Computed values

## clean GaN(10-10), recoil ejection of N from the surface, kick along the outward normal to the N atom, which has 3 N-Ga bonds to the surface and is outermost, 0.99 nm² cell at 0 K, one trajectory after a recoil of 8.135 eV
r2SCAN molecular dynamics results
restoring force on N at 68.63 fs: 0.45 eV/Å
restoring force on N at 87.64 fs: 0.20 eV/Å